rhombohedral LaAlO3 (10-14)/trigonal SiO2 (10-10) heterostructure; r²SCAN+rVV10 with HSE06 band edges; valence band offset (LaAlO3 relative to SiO2): 1.77 eV; conduction band offset (LaAlO3 relative to SiO2): -0.848 eV; vs experiment: the interface of SiO2 with LaAlO3: valence band offset = 2.5 eV (LaAlO3's edge is the higher)
interface between IrLu and amorphous ZrO2; r2SCAN (remark: a learned potential made the glass); work function of the separated electrode: 3.24 eV; unrelaxed Wad: 3.89 J m⁻²
interface of Ga0.625In0.375Sb with AlSb, pseudomorphic on In0.125Al0.875Sb(001); HSE06 + SOC; conduction band offset (AlSb relative to Ga0.625In0.375Sb): 0.683 eV; valence band offset (Ga0.625In0.375Sb relative to AlSb): 0.497 eV; calculated band gap of Ga0.625In0.375Sb: 0.283 eV; calculated band gap of AlSb: 1.46 eV
R-3m Bi(01-12) on Fm-3m CaSe(100); r²SCAN+rVV10 with HSE06 band edges (remark: this method failed a lab check: a barrier's change between two metals on one substrate); n-type Schottky barrier: 1.52 eV; p-type Schottky barrier: 1.32 eV
LaCuO3 (11-20) on top of NbP (103), fit 2; r²SCAN+rVV10; work of separation per unit area: 2.60 J m⁻²; shortest interatomic distance across the interface: 1.60 Å; contact potential difference Φ(LaCuO3) − Φ(NbP): 0.987 eV
KMgF3 (100) on top of TiO2 (100) (P42/mnm); r²SCAN+rVV10; work of separation per unit area: 0.601 J m⁻²; shortest interatomic distance across the interface: 1.90 Å; dipole-induced potential shift at the interface: -0.973 eV
CaF2 (111)/ScAl3C3 (0001) heterostructure; r²SCAN+rVV10 with HSE06 band edges; valence band offset (CaF2 relative to ScAl3C3): -8.33 eV; conduction band offset (CaF2 relative to ScAl3C3): 0.433 eV
AlNiTa (Cmcm, No. 63), partner: sapphire(0001); PBEsol; PBEsol-calculated work of adhesion of the interface with (0001) sapphire: 2.49 J m⁻²; wetting ratio on sapphire(0001) (PBEsol): 0.51
ThTa3Ni2 (P6/mmm), (11-22) surface, no spin; r2SCAN; surface energy σ: 2.22 J m⁻²
Ge/GaAs0.0625P0.4375Sb0.5 on Ge(110); HSE06 + SOC; valence band offset (Ge relative to GaAs0.0625P0.4375Sb0.5): 0.153 eV; calculated band gap of Ge: 0.716 eV; calculated band gap of GaAs0.0625P0.4375Sb0.5: 1.01 eV
BeTe (110)/tetragonal BaTiO3 (110) heterostructure; r²SCAN+rVV10 with HSE06 band edges; valence band offset (BeTe relative to BaTiO3): 3.39 eV; conduction band offset (BeTe relative to BaTiO3): 2.49 eV
CaO (100)/SrIn2P2 (0001) heterostructure; r²SCAN+rVV10 with HSE06 band edges; valence band offset (CaO relative to SrIn2P2): -3.42 eV; conduction band offset (CaO relative to SrIn2P2): 0.886 eV
SnO2 (100) on top of Si2N2O (110); r²SCAN+rVV10; work of separation per unit area: 2.02 J m⁻²; shortest interatomic distance across the interface: 1.66 Å; dipole-induced potential shift at the interface: 0.501 eV
interface of InAs with Al0.375Ga0.625As0.1875Sb0.8125, pseudomorphic on InP(001); HSE06 + SOC; conduction band offset (Al0.375Ga0.625As0.1875Sb0.8125 relative to InAs): 1.14 eV; valence band offset (InAs relative to Al0.375Ga0.625As0.1875Sb0.8125): -0.408 eV; calculated band gap of InAs: 0.319 eV; calculated band gap of Al0.375Ga0.625As0.1875Sb0.8125: 1.05 eV
Ta (110) on top of rhombohedral GeTe (11-20); r²SCAN+rVV10; shortest interatomic distance across the interface: 2.54 Å; dipole-induced potential shift at the interface: 0.152 eV
In2Mg3BiPbTlO12 (R3, No. 146); derived from HSE06 and from an estimate of the branch point (r²SCAN); shifted CNL position E_CNL − EC: 1.180 eV
Nb2O5 (100) on top of GdAlO3 (001); r²SCAN+rVV10; work of separation per unit area: 1.28 J m⁻²; shortest interatomic distance across the interface: 1.99 Å; dipole-induced potential shift at the interface: 0.854 eV
P4/nmm LaOCl(001) on R-3m NaYS2(10-14); r²SCAN+rVV10 with HSE06 band edges; valence band offset (LaOCl relative to NaYS2): -1.79 eV; conduction band offset (LaOCl relative to NaYS2): 0.627 eV
C49-TiSi2–InGaAs2 (110) interface; r²SCAN with HSE06 band edges (remark: this method failed a lab check: a barrier's change between two contacts on one III–V crystal; this method failed a lab check: a barrier's change between two nitrides or other such compounds on Si or Ge); n-type Schottky barrier: 0.185 eV; p-type Schottky barrier: 0.334 eV
NdPO4 (001)/SnO2 (110) heterostructure; r²SCAN+rVV10 with HSE06 band edges (remark: 4f levels left out); valence band offset (NdPO4 relative to SnO2): -0.223 eV; conduction band offset (NdPO4 relative to SnO2): 4.44 eV
BAs (110) covered by W2C (010); r²SCAN+rVV10 with HSE06 band edges (remark: this method failed a lab check: a barrier's change between two metals on one substrate); n-type Schottky barrier: 1.61 eV; p-type Schottky barrier: 0.145 eV
HfSeS on Mo0.5W0.5Te2; r²SCAN+rVV10; binding energy per unit area: 15.5 meV/Å^2; interlayer separation: 3.60 Å; interface dipole (ID): 0.119 eV
ZnAl2O4 (110) covered by Co2FeAl (110); r²SCAN+rVV10 with HSE06 band edges (remark: this method failed a lab check: a barrier's change between two metals on one substrate); n-type Schottky barrier: 2.50 eV; p-type Schottky barrier: 3.54 eV
Cr (110) on top of tetragonal ZrO2 (100); r²SCAN+rVV10 (remark: this method failed a lab check: work of separation); work of separation per unit area: 1.76 J m⁻²
monoclinic Al2O3 (100) on top of AlP (110); r²SCAN+rVV10; work of separation per unit area: 0.457 J m⁻²; shortest interatomic distance across the interface: 1.91 Å; dipole-induced potential shift at the interface: -1.02 eV
GaSb (110) covered by YH2 (110); r²SCAN+rVV10 with HSE06 band edges (remark: this method failed a lab check: a barrier's change between two metals on one substrate); n-type Schottky barrier: 0.519 eV; p-type Schottky barrier: 0.0950 eV
CaO (100)/CdP2 (100) heterostructure; r²SCAN+rVV10 with HSE06 band edges; valence band offset (CaO relative to CdP2): -1.08 eV; conduction band offset (CaO relative to CdP2): 2.11 eV
LaNi2 (111) on top of AlSb (100), fit 4; r²SCAN+rVV10; shortest interatomic distance across the interface: 2.31 Å; dipole-induced potential shift at the interface: -1.14 eV
interface of In0.3125Ga0.6875As0.25Sb0.75 with Ga0.25Al0.75Sb, pseudomorphic on GaSb(001); HSE06 + SOC; conduction band offset (Ga0.25Al0.75Sb relative to In0.3125Ga0.6875As0.25Sb0.75): 0.802 eV; valence band offset (In0.3125Ga0.6875As0.25Sb0.75 relative to Ga0.25Al0.75Sb): 0.235 eV; calculated band gap of In0.3125Ga0.6875As0.25Sb0.75: 0.313 eV; calculated band gap of Ga0.25Al0.75Sb: 1.35 eV
CaF2 (110) on top of YTaO4 (001); r²SCAN+rVV10; work of separation per unit area: 1.06 J m⁻²; shortest interatomic distance across the interface: 2.15 Å; dipole-induced potential shift at the interface: -1.94 eV
Ti9Re7Ni2 (Cmmm); r2SCAN; incompressibility: 222 GPa
RuO2 (101) on top of PrHg (111), fit 3; r²SCAN+rVV10; work of separation per unit area: 5.20 J m⁻²; shortest interatomic distance across the interface: 2.25 Å; contact potential difference Φ(RuO2) − Φ(PrHg): 2.63 eV